DFT results

crystal & symmetry & case & method & strain energy per atom [meV/atom] & mean in-plane normal stress in the tension-positive convention [GPa] \\
\hline
MgS (magnesium sulfide) & P4$_{2}$/mnm & biaxial ε$_{∥}$ = -2%, (110) plane & PBEsol & 5.501 & -1.887 \\